Calculated properties

Al(CH₃)₃F(a) → Al(CH₃)₃(a) + F(a) on IrAl(110)-Al/Ir; optB88-vdW//rev-vdW-DF2 (remark: the same calculation in rev-vdW-DF2 missed its lab check); ETS − EIS, with the adsorbed reactant as initial state: 1.79 eV
clean Al(111), C atom (bonded to 3 H and N; one of 8 alike) of intact adsorbed Hf(NMe2)4, coverage 0.91 per nm²; PBEsol ΔSCF on r2SCAN+rVV10 geometries (remark: its lab check passed, but had no case like this; the hole is probably overscreened in this small cell); C 1s binding energy (referenced to the Fermi level, calibrated to one measured line): 285.75 eV
a-In-Ga-Zn-O (In:Ga:Zn = 1:4:1) containing an H_i defect, charge +1, as a hydroxyl whose O is bonded to Zn at 2.01 Å, In at 2.27 Å, In at 2.62 Å, with the next O 2.46 Å from H; r2SCAN meta-GGA (remark: a learned potential made the glass; this method's wavenumbers just missed their lab check); O-H stretching vibration wavenumber without anharmonic correction: 3693 cm^-1; r(O–H): 0.970 Å; QB(H): 0.57 e
ordered Hf₀.₅Zr₀.₅O₂ [No. 7], V_O–V_Zr, polar orthorhombic phase, Hf and Zr in alternate (001) planes, charge -3, spin 1/2, on the O site with 1 Hf and 2 Zr at a mean 2.11 Å, about C1 symmetry, nucleus: O with 2 Hf at 2.13 to 2.22 Å and 2 Zr at 2.13 to 2.26 Å, 5.59 Å from the atom with the most spin; r2SCAN on HSE06 geometries (remark: in a test radical the isotropic part was over 25% off the all-electron value); isotropic ¹⁷O HFCC: -14.2 MHz; ¹⁷O anisotropic hfi parameter (A∥ − a)/2: -1.13 MHz
NMe3 adsorbed on bare C54-TiSi2(001), coverage 0.64 per nm², intact; rev-vdW-DF2 (remark: the thin slab distorts; the surface is metastable, as it has a lower form); shortest N_ads–Ti_surf bond distance: 2.41 Å
MoOCl₄ on the 0.25 ML fcc-O (2×2) precovered Ir(111) surface, coverage 0.98 per nm², intact; vdW-DF2 (remark: not checked against measurements; at best metastable, as a reacted form is lower in r2SCAN+rVV10); E_ads (negative for stable adsorption): -1.17 eV
zinc blende Si₀.₅Ge₀.₅, point defect Co_Si, an ordered alloy, net spin 2 μB at charge -1 and 3 μB at charge -2; HISS; configuration coordinate displacement ΔQ for the -1/-2 transition: 1.59 amu^½ Å; maximum ionic displacement between the -1 and -2 charge states: 0.06 Å
α-cristobalite SiO2(101) with 4.9 single silanols per nm², reaction O-WF5* + NH3 → O-WF4(NH2)* + HF (co-reactant's ligand exchange; following O-H* + WF6 → O-WF5* + HF; the grafted W is bonded to one O of the surface), 1.63 nm² cell; transition-state theory on rev-vdW-DF2//r2SCAN+rVV10 (remark: r2SCAN+rVV10 missed its lab check on barriers; a higher saddle may lie on the way; a lower path may exist; the products lie above the transition state); log10 of the surface reaction rate constant in s⁻¹, starting from the adsorbed state, at 300 °C: 4.7; log10 of the surface reaction rate constant in s⁻¹, starting from the adsorbed state, at 400 °C: 5.9
bond cleavage in Mo(NH₃)Cl₄* yielding Mo(NH₂)Cl₄* and H* on the Mo/N-terminated (001) facet of β-phase Mo₂N; rev-vdW-DF2; N-H bond length in the transition state (breaking bond): 1.34 Å; ν_imag of the transition state (magnitude, slab frozen): 1158 cm^-1; q_Bader(ads) at the TS: -1.19 e; E_ZPE(TS) − E_ZPE(IS): -0.18 eV
low-density a-InGaZnO₄ (ρ = 5.53 g/cm³), In atom (bonded to 4 O; 2.90 Å from the defect) at an O vacancy holding one H (charge +1; as H on metal; the missing O was bonded to 3 In and 1 Zn; nearest metals In at 1.8 Å, In at 2.5 Å, In at 2.8 Å, In at 2.9 Å and Zn at 3.0 Å); r2SCAN meta-GGA (remark: not checked against measurements; a learned potential made the glass; without the cell's charged background, about 0.2 eV higher per unit of positive charge; with the core hole its sign may differ); initial-state indium 1s core-electron binding energy minus its mean value in the film without defects: 0.34 eV; initial-state ΔBE(In 1s) vs. the same atom without the defect: 0.37 eV
gas-phase reaction AlCpCl2 → AlCl2 + Cp; a collision-limit estimate on PBE0-D3(BJ) (remark: not checked against measurements); log10 k∞ (s⁻¹), upper bound, 200 °C: -17.0; log10 k∞ (s⁻¹), upper bound, 300 °C: -10.6; log10 k∞ (s⁻¹), upper bound, 400 °C: -6.2
AlH₂Cl(a) → AlHCl(a) + H(a) on NiAl(110)-Al/Ni; harmonic transition-state theory on optB88-vdW//rev-vdW-DF2 (remark: the same calculation in rev-vdW-DF2 missed its lab check on barriers); log₁₀(k_−1/s⁻¹), reverse step, per site with θ = 1 for each reacting adsorbate, T = 300 °C: 11.2; log10 of the reactive sticking coefficient at 300 °C: 0.0